- Na8OSe3 in Pm-3m: PBEsol+D3(BJ) (remark: doubtful: it includes the strain energy of another functional's geometry) ΔH_mix relative to Na2Se (Fm-3m) and Na2O (Fm-3m) 68.32 meV/atom